Calculated properties

anti-Ruddlesden-Popper Ba4Sb2O [I4/mmm]; HSE06@PBE; calculated smallest direct gap 1.158 eV